Computed values

Formula & System & Theory & Remark & Result \\
\hline
(101) surface of α-cristobalite SiO2 with 4.9 Q³ silanols/nm² & band of the C-H stretch of CH3 bonded to N (one mode per cell) at the reacting site after the step Hf-O-H* + SiH(NMe2)3 → Hf-O-SiH(NMe2)2* + HNMe2 (earlier: HfCl4 binds at O-H and loses Cl as HCl, then H2O replaces the grafted group's Cl with OH, releasing HCl (three times)), cell area 1.6 nm² & r²SCAN+rVV10 & such values missed their lab check in r2SCAN+rVV10; the product may have lower forms & harmonic wavenumber 3041 cm-1; anharmonic wavenumber (Morse estimate) 2915 cm-1; harmonic wavenumber with D in place of H 2249 cm-1 \\
otherwise H-passivated (110) surface of Si & band of the Si-H stretch of SiH bonded to Ge and two Si (one mode per cell) beside the reacting site before the step PH3(g) → PH2* + H* (at two bonded surface atoms (bare Ge and bare Ge)), cell area 1.3 nm² & rev-vdW-DF2 & - & harmonic wavenumber 2048 cm-1 \\
hydroxylated α-Al2O3(0001) (15.3 bridging OH/nm²) & band of the symmetric Mo-O stretch of O bonded to two Al and Mo (mixed with the skeletal bend at Al bonded to six O; bend of OH bonded to two Al; one mode per cell) at the reacting site before the step O-H* + (O)2MoF4* → (O)3MoF3* + HF (earlier: MoF6 binds at O-H and loses F as HF, then the grafted group loses F as HF to another O-H), cell area 1.4 nm² & rev-vdW-DF2 & such values missed their lab check in r2SCAN+rVV10 & harmonic wavenumber 797 cm-1 \\
AlN(10-10) passivated with one NH2 group on every outermost Al and one H atom on every outermost N & band of the symmetric Hf-N stretch of NH2 bonded to Hf (one mode per cell) at the reacting site before the step N-H* + N-Hf(NH2)3* → (N)2Hf(NH2)2* + NH3 (earlier: HfCl4 binds at N-H and loses Cl as HCl, then NH3 replaces the grafted group's Cl with NH2, releasing HCl (three times)), cell area 0.9 nm² & rev-vdW-DF2 & - & harmonic wavenumber 581 cm-1 \\
β-Si3N4(0001) with NH2 and NH coverages of 6.0 and 6.0 nm⁻² & band of the antisymmetric Si-N stretch of NH bonded to two Si (one mode per cell) at the reacting site after the step N-H* + MoF6 → N-MoF5* + HF, cell area 1.5 nm² & PBEsol & such values missed their lab check in r2SCAN+rVV10; other bonds also changed, which the equation doesn't show; the product may have lower forms; less sure, as it couples to atoms that were held & harmonic wavenumber 918 cm-1 \\